Computed values

[RPBE] S diffusion along the (10-12)[1-210] symmetric tilt grain boundary in hcp Ru (remark: the same calculation in r2SCAN missed its lab check): substitutional S energy relative to the most stable S site there = 0.00 eV, relative stability of the S_Ru–V_Ru pair (energy above the most stable S state there) = 0.77 eV, excess energy of interstitial or interstitialcy S over the most favorable S state there = 0.55 eV
[DFT (r2SCAN)] intergranular sulfur diffusion along the Σ3(112)[1-10] symmetrical tilt boundary in fcc iridium (remark: this method missed its lab check): substitutional S energy relative to the most stable S site there = 0.00 eV, relative stability of the S_Ir–V_Ir pair (energy above the most stable S state there) = 0.62 eV, excess energy of interstitial or interstitialcy S over the most favorable S state there = 0.71 eV